At the revTPSS level, monoclinic Ti3Mo3Si5 [Cm] (at 6 GPa) shows a calculated band gap of 0.00 eV.
According to PBEsol, monoclinic B4AlSbAs4 [Cm] (+4.5% shear strain between [010] and [001]) has a calculated band gap of 0.36 eV.
At the LDA level, BaSc2HfO6 [R32] shows a calculated band gap of 2.67 eV.
According to r2SCAN, monoclinic Mg2CdGe3O6 [Cm] (at 3 GPa) has a calculated band gap of 1.79 eV.